cubic La6YTe8 (Fm-3m) was studied in r2SCAN+rVV10, where its compression modulus equals 52 GPa. Within r2SCAN with spin–orbit coupling, Tl2SrSnCl6 (R3) is found to have a r2SCAN band gap with spin-orbit coupling of 3.31 eV. Within r2SCAN, monoclinic NiZnBi (P21/m) is found to have a ΔH_f of 0.0 eV per atom. orthorhombic La3Ag4Zn4 (Immm) was studied in r2SCAN, where its absorptive part of the interband relative permittivity at 3 eV equals 4.7 and its absorptive part of the interband relative permittivity at 5 eV equals 6.2.